Computed values

Q: What does r2SCAN-D4//ωB97X-D3(BJ) give for the S + O dissociation channel of the isolated SO molecule (remark: not checked against measurements)?
A: The bond dissociation energy at 0 K is 5.65 eV.

Task: estimate the CCSD(T)//ωB97X-D3(BJ) result for the gas-phase dissociation BMe2(NMe2) → BMe(NMe2) + CH3 (remark: not checked against measurements).
Answer: bond dissociation energy at 0 K 4.32 eV

Q: What does B2GP-PLYP-D3(BJ)//ωB97X-D3(BJ) give for the dissociation of gaseous Co(SiH3)(CO)4 into Co(CO)4 and SiH3 (remark: not checked against measurements; the double hybrid and the other functionals disagree; spin-contaminated)?
A: The bond dissociation energy at 0 K is 4.43 eV.

Q: What does ωB97M-V//ωB97X-D3(BJ) give for the gas-phase dissociation GeH3(NHMe) → GeH3 + NHMe (remark: not checked against measurements)?
A: The bond dissociation energy at 0 K is 3.23 eV.